Calculated properties

At the PBE+U level, tetragonal Gd₂Cu₆As₂P₃ (I4/mmm) shows a cell length a of 3.870 Å and a c-axis length of 28.38 Å.
At the PBEsol level, Ta5NbN6 (R3) (at 6 GPa) shows a cell length a of 5.363 Å, a c-axis length of 18.10 Å, a ρ_calc of 11.95 g/cc and a mean nearest-neighbor separation of 1.958 Å.
At the PBEsol level, cubic Zr₂CuSe₄ (Fd-3m) shows a cell length a of 10.79 Å, a ρ_calc of 5.941 g/cc, a mean nearest-neighbor separation of 2.446 Å, a shortest Se–neighbor distance in the first coordination shell of 2.349 Å and a distance from selenium to the furthest atom in its first coordination sphere of 2.349 Å.
At the r²SCAN level, trigonal CoCuSn₂ (P-3m1) shows a cell length a of 3.998 Å, a c-axis length of 5.087 Å, a ρ_calc of 8.489 g/cc, a mean nearest-neighbor separation of 2.562 Å, a shortest Co–neighbor distance in the first coordination shell of 2.543 Å and a distance from cobalt to the furthest atom in its first coordination sphere of 2.581 Å.
At the PBE+U level, Mn4V3PbO12 (R-3) shows a cell length a of 10.85 Å and a c-axis length of 6.484 Å.
At the rev-vdW-DF2 level, hexagonal beryllium silicon nitride (BeSiN₂) (P-6m2) shows a cell length a of 2.924 Å, a c-axis length of 5.174 Å, a ρ_calc of 2.823 g/cc and a mean nearest-neighbor separation of 1.688 Å. Measurements on BeSiN2 (wurtzite, P63mc) find a density of 3.24 g/cm³ (calculated from lattice parameters, X-ray).
According to r²SCAN, SnGeSi2O8 (P3) (+2.4% biaxial strain in the (0001) plane) has a cell length a of 5.317 Å, a c-axis length of 9.084 Å, a ρ_calc of 2.804 g/cc, a mean nearest-neighbor separation of 1.649 Å, a shortest Ge–neighbor distance in the first coordination shell of 1.719 Å and a distance from germanium to the furthest atom in its first coordination sphere of 1.735 Å.
According to r²SCAN, trigonal TaNb₂N₃ (P-3m1) (at 10 GPa) has a cell length a of 3.094 Å, a c-axis length of 7.544 Å, a ρ_calc of 10.85 g/cc, a mean nearest-neighbor separation of 2.175 Å, a shortest Nb–neighbor distance in the first coordination shell of 2.191 Å and a distance from niobium to the furthest atom in its first coordination sphere of 2.205 Å.